Calculations on strontium copper sulfide (SrCu2S2) (No. 141) with r2SCAN meta-GGA yield an electric field gradient (EFG) Vzz at strontium nuclei of 0.43 ×10²¹ V/m², an electric field gradient asymmetry η at the strontium nucleus of 0.00, an absolute value of eQV_zz/h at the strontium nucleus of 3.15 MHz, a max. NQR freq. (Sr) of 0.524 MHz, an electric field gradient (EFG) Vzz at copper nuclei of -10.5 ×10²¹ V/m² and an electric field gradient asymmetry η at the copper nucleus of 0.12. Calculations on ytterbium magnesium antimonide (YbMg2Sb2) (No. 164) with r2SCAN+rVV10 yield an electric field gradient (EFG) Vzz at magnesium nuclei of 0.04 ×10²¹ V/m², an electric field gradient (EFG) Vzz at antimony nuclei of 1.01 ×10²¹ V/m², an electric field gradient asymmetry η at the antimony nucleus of 0.00, an absolute value of eQV_zz/h at the antimony nucleus of 13.3 MHz and a max. NQR freq. (Sb) of 3.99 MHz. With r2SCAN meta-GGA, we obtain for Ca2Ag3Al2 (C2/m) an electric field gradient (EFG) Vzz at calcium nuclei of 1.48 ×10²¹ V/m², an electric field gradient asymmetry η at the calcium nucleus of 0.77, an absolute value of eQV_zz/h at the calcium nucleus of 1.46 MHz, a max. NQR freq. (Ca) of 0.293 MHz, an electric field gradient (EFG) Vzz at aluminum nuclei of -0.68 ×10²¹ V/m² and an electric field gradient asymmetry η at the aluminum nucleus of 0.32. Calculations on Fe1 O6 Sr1 Te1 (No. 5) with r2SCAN+U yield an electric field gradient (EFG) Vzz at strontium nuclei of -4.88 ×10²¹ V/m², an electric field gradient asymmetry η at the strontium nucleus of 0.31, an absolute value of eQV_zz/h at the strontium nucleus of 36.0 MHz, a max. NQR freq. (Sr) of 5.95 MHz, an electric field gradient (EFG) Vzz at iron nuclei of 1.55 ×10²¹ V/m² and an electric field gradient asymmetry η at the iron nucleus of 0.76. Calculations on YZr2Ga6 (P6/mmm) with r2SCAN meta-GGA yield an electric field gradient (EFG) Vzz at yttrium nuclei of -1.04 ×10²¹ V/m², an electric field gradient asymmetry η at the yttrium nucleus of 0.00, an electric field gradient (EFG) Vzz at zirconium nuclei of -0.53 ×10²¹ V/m², an electric field gradient asymmetry η at the zirconium nucleus of 0.00, an absolute value of eQV_zz/h at the zirconium nucleus of 2.26 MHz and a max. NQR freq. (Zr) of 0.678 MHz. Calculations on barium yttrium sulfide (Ba2YS3) (No. 164) with r2SCAN+rVV10 yield an electric field gradient (EFG) Vzz at barium nuclei of -6.35 ×10²¹ V/m², an electric field gradient asymmetry η at the barium nucleus of 0.00, an absolute value of eQV_zz/h at the barium nucleus of 36.2 MHz, a max. NQR freq. (Ba) of 18.1 MHz, an electric field gradient (EFG) Vzz at yttrium nuclei of 2.31 ×10²¹ V/m² and an electric field gradient asymmetry η at the yttrium nucleus of 0.00. Calculations on Mg2CuZn3 intermetallic (No. 194) with r2SCAN meta-GGA yield an electric field gradient (EFG) Vzz at magnesium nuclei of 0.34 ×10²¹ V/m², an electric field gradient asymmetry η at the magnesium nucleus of 0.00, an absolute value of eQV_zz/h at the magnesium nucleus of 1.65 MHz, a max. NQR freq. (Mg) of 0.495 MHz, an electric field gradient (EFG) Vzz at copper nuclei of -2.17 ×10²¹ V/m² and an electric field gradient asymmetry η at the copper nucleus of 0.00. With r2SCAN meta-GGA, we obtain for Ti3Ta3Sb2 (R32) an electric field gradient (EFG) Vzz at titanium nuclei of -2.92 ×10²¹ V/m², an electric field gradient asymmetry η at the titanium nucleus of 0.01, an absolute value of eQV_zz/h at the titanium nucleus of 17.4 MHz, a max. NQR freq. (Ti) of 3.73 MHz, an electric field gradient (EFG) Vzz at tantalum nuclei of 5.80 ×10²¹ V/m² and an electric field gradient asymmetry η at the tantalum nucleus of 0.30.